A Ga–Zn defect pair (Ga_{Al}–Zn_{Al}) in sapphire (Al₂O₃) (charge 0, spin 1/2, about C1 symmetry, nucleus: O with 2 Al at 1.81 to 1.89 Å, 1 Zn at 1.91 Å and 1 Ga at 2.01 Å, 4.1 Å from the atom with the most spin) was studied in DD-PBE0 on HSE06 geometries (remark: HSE06, which gave the structure, may spread the hole too far), where its isotropic ¹⁷O hyperfine coupling a equals -6.88 MHz, its axial ¹⁷O hyperfine coupling b (A∥ = a + 2b) equals -4.69 MHz, its quadrupole coupling eQVzz/h of ¹⁷O equals 2.22 MHz and its net spin on the atom (in its Voronoi cell) equals 0.026 electrons.

Within harmonic transition-state theory on rev-vdW-DF2, the reaction Ti(C6H6)2* → Ti(cyclo[CCHCHCHCHCH])(C6H6)* + H* on N/Ti-terminated TiN(100) (remark: this method missed its lab check on barriers; the barrier may be too low, as DFT didn't follow the whole path) is found to have a log10 of the forward rate constant in s⁻¹ (200 °C) of 2.9, a log10 of the forward rate constant in s⁻¹ (300 °C) of 4.6, a log10 of the forward rate constant in s⁻¹ (400 °C) of 5.8, a log10 of the backward rate constant in s⁻¹ (300 °C, per site at unit coverages) of 4.2 and a log10 of the reaction probability per collision from the gas (300 °C) of -4.5.

Cr on Ti's site in rutile TiO2 (P42/mnm) (charge 0, spin 1, about C2 symmetry, nucleus: Ti with 6 O at 1.90 to 2.01 Å, 2.93 Å from the atom with the most spin, mean of 2 alike) was studied in PBEsol on HSE06 geometries (remark: hardly checked against measurements for such a metal), where its isotropic ⁴⁷Ti hyperfine coupling a equals -3.43 MHz and its axial ⁴⁷Ti hyperfine coupling b (A∥ = a + 2b) equals -0.23 MHz.

an O₂Si≡Si• centre near the SiO₂/Si(110) interface (1.4 Å into the amorphous SiO2 from interface 1, total charge 0, reaction: Si-F + H2O → Si-OH + HF) was studied in r²SCAN+rVV10 (remark: one path at one site in one model; a route with other bond changes is lower; not checked against measurements), where its forward barrier equals 1.79 eV.

Ta-site B in amorphous TaB₂ (mean over sites) was studied in RPBE on r²SCAN geometries (remark: not checked against measurements; a learned potential made the glass), where its substitution energy (against bulk B and bulk Ta) equals 2.93 eV.

The etch step (*N)2Si(OH)2 + H2O(g) → (*N)Si(OH)3 + *NH (H2O breaking the Si-N back bond, with a neighbouring group of the surface as the proton's relay; once the site has reacted with 1 H2O) on β-Si3N4(10-10) with 4.5 NH2 and 4.5 NH per nm² (1.32 nm² cell) was studied in transition-state theory on RPBE//r²SCAN+rVV10 (remark: r2SCAN+rVV10 missed its lab check on barriers), where its log10 of the rate of crossing the barrier in s⁻¹ (from the gas at 1 Torr, per free site, 25 °C) equals -25.6, its log10 of the rate of crossing the barrier in s⁻¹ (from the gas at 1 Torr, per free site, 250 °C) equals -13.6, its log10 of the rate of crossing the barrier in s⁻¹ (from the gas at 1 Torr, per free site, 600 °C) equals -7.1, its log10 of the rate constant of crossing the barrier in s⁻¹ (from the adsorbed state, 25 °C) equals -18.9 and its log10 of the rate constant of crossing the barrier in s⁻¹ (from the adsorbed state, 250 °C) equals -5.5.

An Al–H defect pair (Al_{Y}–Hᵢ) in bixbyite Y₂O₃ (charge +1, on the Y site with 6 O at 2.25 to 2.33 Å, atom: O with 1 H at 0.99 Å, 3 Y at 2.34 to 2.46 Å, 1 Al at 2.79 Å and 1 O at 2.79 Å, 1.0 Å from the defect) was studied in r²SCAN ΔSCF (remark: such values missed their lab check), where its core-level O 1s binding-energy shift (relative to the perfect crystal) equals 2.14 eV, its initial-state part of the O 1s shift (relative to the perfect crystal) equals 1.44 eV and its final-state (screening) part of the O 1s shift (relative to the perfect crystal) equals 0.70 eV.

Cl trapped at a vacancy of Ru in TiRu (Pm3̄m, No. 221) (Cl next to 4 Ti and 1 Ru, including the vacancy's formation, Cl taken from HCl with release of H2, removed Ru referred to the pure element) was studied in RPBE on rescaled r²SCAN geometries (remark: not checked against measurements), where its solution energy (without zero-point energy) equals 4.28 eV and its solution energy (with zero-point energy from r2SCAN) equals 4.28 eV.

Within PBEsol, an isolated Ga atom on 2×1-reconstructed Si(100) with each dimer atom capped by one Cl (remark: the same calculation in r2SCAN+rVV10 missed its lab check on metal adatoms) is found to have an adsorption energy from the free atom (negative if bound) of -2.164 eV.

outward transport of oxygen atoms at the NiAl (100) facet terminated by aluminum (1.5 O atoms/nm², from its most stable site 2.15 to 4.3 Å deep to that up to 2.15 Å deep) was studied in BEEF-vdW + harmonic transition-state theory on rescaled rev-vdW-DF2 geometries and vibrations (remark: not checked against measurements), where its log10 of the rate constant in s⁻¹ (200 °C) equals 12.5, its log10 of the rate constant in s⁻¹ (300 °C) equals 12.6 and its log10 of the rate constant in s⁻¹ (400 °C) equals 12.7.

A Zn atom (bonded to 4 O; 2.44 Å from the defect) at an O vacancy holding one H (charge -1; as H on metal; the missing O was bonded to 1 Ga and 2 Zn; nearest metals Zn at 1.5 Å, Ga at 1.6 Å, Zn at 1.9 Å, Ga at 3.2 Å and Zn at 3.2 Å) in amorphous Ga-Zn oxide (Ga:Zn = 1:2) was studied in HSE06 on r²SCAN geometries (remark: such values missed their lab check; a learned potential made the glass; metals trap two of the electrons, and in HSE06 such forms are almost never as stable as charge +1), where its quadrupole coupling C_Q of ⁶⁷Zn equals 20.5 MHz.

gaseous Ga(allyl)3 (name: tris(allyl)gallium) was studied in binary-encounter-Bethe (BEB) theory on G0W0 levels//ωB97X-D3(BJ) (remark: this method missed its lab check), where its peak total electron-impact ionization cross section equals 27.7 Å².

splitting of OCCHCO* into co-products CHCO* and CO* on the (100) face of rhodium was studied in rev-vdW-DF2 (remark: not checked against measurements), where its reaction energy (each species adsorbed separately) equals -0.97 eV.

Mn at the Hf position (Mn_{Hf}) in HfSiO₄ (I4₁/amd, No. 141) (charge -1, spin 2, about C2v symmetry, nucleus: Si with 4 O at 1.61 to 1.63 Å, 2.85 Å from the atom with the most spin) was studied in DD-PBE0 on HSE06 geometries (remark: the isotropic part lacks core polarization), where its isotropic ²⁹Si hyperfine coupling a equals 0.32 MHz and its axial ²⁹Si hyperfine coupling b (A∥ = a + 2b) equals -0.62 MHz.

acid hydrolysis of the Ge–Si bond in the SiGe cluster model GeH(SiH₃)₂-SiH₃ by aqueous H₃O⁺ (3 further explicit waters, etchant at 1 mol/L, direct path with no adduct) was studied in B3LYP-D4/C-PCM (remark: this method missed its lab check; ωB97M-V's barriers for Ge and SiGe are far above those from measured etch rates), where its Gibbs energy rise at 25 °C (between the two points that set ωB97M-V's barrier) equals 209.6 kJ/mol.

An O atom (bonded to 2 Ga and 1 Zn; 3.29 Å from the defect) at an O vacancy with one H 2.4 Å away (charge -1; as H on metal; the missing O was bonded to 2 Ga and 1 Zn; the metals nearest to the vacant site are Ga at 1.5 Å, Zn at 1.7 Å, Ga at 2.1 Å, Ga at 2.6 Å and Ga at 2.9 Å) in amorphous gallium zinc oxide with an atomic Ga:Zn ratio of 5:1 was studied in r²SCAN (remark: such values missed their lab check; a learned potential made the glass; metals trap two of the electrons), where its quadrupole coupling C_Q of ¹⁷O equals 5.63 MHz and its field-gradient asymmetry η equals 0.22.

N_O-F complex near the a-HfO₂/a-In₂O₃ interface (2.3 Å into the amorphous In2O3 from interface 1) was studied in HSE06 (remark: one site in one model), where its net spin moment (charge state +6) equals 0.00 μB.

an adatom of Ti on free-standing monolayer MoS2 (2H) under 2% biaxial tension was studied in rev-vdW-DF2, where its most stable charge with Fermi level in mid gap equals 0.00 e.

the aqueous-phase oxidation of Si(OH)F-Si at its Si-Si bond (edge site, H-passivated Si10 cluster, (100) model) by peracetic acid with HF (3 further explicit waters, etchant at 1 mol/L, its parts already together, multistep oxidation) was studied in ωB97M-V/C-PCM//B3LYP-D4 (remark: this method missed its lab check), where its Gibbs energy of the reactant complex relative to the separated reactants (25 °C) equals 24.0 kJ/mol, its Gibbs energy of the first intermediate relative to the separated reactants (adduct, 25 °C) equals 53.6 kJ/mol, its Gibbs energy of the second intermediate relative to the separated reactants (adduct, 25 °C) equals 33.9 kJ/mol, its Gibbs energy of the third transition state relative to the separated reactants (Si-O forms, Si-Si breaks, O-O breaks and 4 H transfers, 25 °C) equals 66.9 kJ/mol and its Gibbs energy of the product complex relative to the separated reactants (25 °C) equals -511.3 kJ/mol.

Within HSE06 on r²SCAN+rVV10 geometries, a bilayer of GaSe-type GaInS2 (S-Ga-In-S from the bottom) on SnSe2 in AbC BccB stacking (sites lettered from the bottom, anions in capitals, strained to a common lattice) (remark: not checked against measurements) is found to have a valence band maximum relative to the vacuum above (at 0.22 of the way from Γ to M) of -6.745 eV, a share of the valence band maximum on layer 1 from the bottom of 100 %, a share of the valence band maximum on layer 2 from the bottom of 0.00 %, a conduction band minimum relative to the vacuum above (at M) of -5.356 eV, a share of the conduction band minimum on layer 1 from the bottom of 98 % and a share of the conduction band minimum on layer 2 from the bottom of 2 %.

Within r²SCAN+rVV10, a regular silicon–oxygen bond near the interface of amorphous SiO₂ on β-Ga₂O₃(2̄01) (1.7 Å into the amorphous SiO2 from interface 1, total charge 0, reaction: Si-O + H2 → Si-H + H-O) (remark: one path at one site in one model; the bonds that change differ from those named; an end point may not be fully relaxed; not checked against measurements) is found to have an energy of the final state relative to the neutral site alone and H2 in the gas of 0.16 eV.

Interstitial Rh (Rhᵢ) diffusion in Nb (Im3̄m, No. 229) was studied in r²SCAN, where its Bader charge of Rh (at the transition state) equals -1.57 e, its magnetic moment of Rh (at the transition state) equals 0 μB, its relaxation volume (at the transition state) equals 23.4 Å³ and its shortest Rh-Nb distance (at the transition state) equals 2.34 Å.

Within LAK on r²SCAN geometries, MgZnO2 (Pmc21) with Ta on 6.25% of the Zn sites (1.3×10²¹ cm⁻³) (ordered alloy, periodic array of neutral dopants, at the undoped r2SCAN lattice, site symmetry m, no spin-orbit coupling) (remark: not checked against measurements; another form is close in energy, and other methods may prefer it; its carriers are neither clearly free nor bound; the conduction band edge is ill-defined) is found to have a shift on doping of the lowest level into which the conduction band edge splits of -0.677 eV, a spectral weight of the lowest level into which the conduction band edge splits of 53 %, a shift on doping of the second-lowest level into which the conduction band edge splits of 0.725 eV and a spectral weight of the second-lowest level into which the conduction band edge splits of 41 %.

Within r²SCAN+rVV10//rev-vdW-DF2, the reaction SiCl4* → SiCl3* + Cl* on Ru/Si-terminated CsCl-type RuSi(110) precovered with 6.2 CO per nm² (0.97 nm² cell) (remark: the same calculation in rev-vdW-DF2 missed its lab check on clean surfaces' barriers; DFT didn't follow the whole path; the clean surface's value is doubtful) is found to have an energy of the transition state less that on the clean surface, both relative to the gas of 0.43 eV.